Simulation summary

Crystal  Space group  Functional  Result
PtMnLi3O6  C2  r²SCAN  volume 9.6 Å³/atom
α-lead(II) fluoride  -  r²SCAN  distance to the next valence band 0.16 eV
GaZnRhCr  F-43m  r²SCAN  bulk modulus 156 GPa
In4Cu2Ca3  C2/m  r²SCAN  mean Bader charge (Ca) 1.36 e; mean Bader charge (Cu) -0.67 e; mean Bader charge (In) -0.69 e
Pb2US4  Pbam  r²SCAN+rVV10 shifted to the HSE06 gap  computed onset above band gap 0.20 eV; onset of direct absorption at 10 per μm 2.80 eV; direct absorption at 589 nm 0.78 per μm; efficiency of an ideal solar cell 0.5 μm thick by direct absorption 18.1 %
Ba2MnO6H6  P21/c  r²SCAN+U  bulk over shear modulus 2.18; longitudinal sound speed 4.06 km/s; transverse sound speed 2.16 km/s; mean sound speed 2.42 km/s; Debye temperature 324 K; minimum lattice thermal conductivity 0.94 W/(m K)
GaInSeS  P3m1  r²SCAN+rVV10  field gradient Vzz (In) -14.8 ×10²¹ V/m²; field gradient's asymmetry (In) 0.00; quadrupole coupling size (In) 276 MHz; highest NQR line (In) 46.0 MHz; field gradient Vzz (Ga) -6.62 ×10²¹ V/m²; field gradient's asymmetry (Ga) 0.00
Ir2AcBa3O9  P63/mmc  r²SCAN  site moments (Ir) 0.19 μB
TaRbSBr4  C2  r²SCAN+rVV10  distance to the next valence band 0.02 eV
Ga2KCl7  Pna21  r²SCAN+rVV10  energy above hull 0.0 meV/atom; cohesive energy 3.24 eV/atom; density 2.62 g/cm³
Ba2GeTeSe5  Cmc21  r²SCAN+rVV10  nearest neighbours (Ge–Se) 2.41 Å; nearest neighbours (Te–Se) 2.58 Å; nearest neighbours (Ba–Se) 3.28 Å
Ni3IrGa2  P2/m  r²SCAN  plasma frequency 4.17 eV; rms Fermi velocity 3.61 ×10⁵ m/s; resistivity times mean free path 11.3 ×10⁻¹⁶ Ω m²; lowest plasma frequency 3.71 eV; highest plasma frequency 4.79 eV; resistivity times mean free path along best axis 9.00 ×10⁻¹⁶ Ω m²